orthorhombic K5TiCl8 [Cmmm]; r2SCAN+U+rVV10; net magnetization 0.07 μB per atom